DFT results

compound	symmetry	theory	density of states within about 0.2 eV of the Fermi level [states/eV per atom]
Pt3PdIr4	I4/mmm, #139	PBEsol+SOC	1.332